DFT results

Formula & Case & Functional & Remark & Thermochemical reaction threshold ΔE(0 K) [eV] \\
\hline
gas-phase ion-pair formation e⁻ + AgCl(CNMe) → AgCl⁻ + CNMe⁺ + e⁻ & CNMe: methyl isocyanide & B2GP-PLYP-D3(BJ)//ωB97X-D3(BJ) & not checked against measurements & 11.49 \\